First-principles data

[V(H<sub>2</sub>PO<sub>4</sub>)(OH)(H<sub>2</sub>O)<sub>4</sub>]+ (solvent: water) (octahedral, triplet, ligand bound by 1 phosphoryl O, protonated at phosphoryl O ×2; ligand, in any protonation state: phosphate) was studied in B3LYP-D4/C-PCM with no outer waters, where its bond distance between V and the ligand's phosphoryl O equals 1.972 Å, its V–O distance to the hydroxido ligand equals 1.834 Å, its shortest V–O(aqua) bond length equals 2.103 Å and its length of the longest vanadium–water bond equals 2.139 Å.